First-principles data

A (10-10)-oriented surface of RhCo in P-3m1, #164 (11.3-Å-thick slab) was studied in DFT (r2SCAN), where its net magnetic moment equals 1.2 μB per atom.